First-principles data

Calculations on CoPt6Ni5 [Cmmm] with PET-OMat-S (machine-learned potential) yield an E_f of -0.10 eV atom⁻¹.
With DFT-PBEsol, we obtain for Mn7CrCo [Fmm2] an E_f of 0.03 eV atom⁻¹.
With DFT-PBEsol, we obtain for BaTaSbO6 [P312] an E_f of -2.52 eV atom⁻¹.
With DFT-PBEsol, we obtain for Pd4Au3Sn [I4/mmm] an E_f of -0.29 eV atom⁻¹.